Computed values

1. ordered Sn₀.₆₂₅Ge₀.₃₇₅O (space group No. 99), under biaxial strain of +0.75% in the (001) plane: r²SCAN+rVV10 hole mass (harmonic mean over directions) 3.312 m_e, energy relative to the unstrained cell 1.020 meV/atom, mean in-plane stress, positive in tension 1.555 GPa
2. C8O4Se2 (space group Pca21): DFT (LDA) hole mass (harmonic mean over directions) 1.801 m_e
3. GaScBr₆ (space group No. 225): DFT-PBEsol (remark: doubtful) hole mass (harmonic mean over directions) 1.010 m_e
4. Sr₂S₃ (space group No. 2): optB88-vdW (remark: doubtful) hole mass (harmonic mean over directions) 1.131 m_e
5. Ca2CrVO6 (space group C2/m): DFT-r2SCAN (remark: doubtful) hole mass (harmonic mean over directions) 2.821 m_e
6. C₁₄H₁₄Cl₂HgN₂O (space group No. 2): PBEsol+D3(BJ) (remark: doubtful) hole mass (harmonic mean over directions) 3.274 m_e
7. ZrMo2O8 (space group P-3m1), at 4.5 GPa: r²SCAN+rVV10 hole mass (harmonic mean over directions) 2.304 m_e
8. I2Br (space group C2), +1% uniaxial strain along [100], other dimensions held: r²SCAN+D3(BJ) (remark: doubtful) hole mass (harmonic mean over directions) 0.977 m_e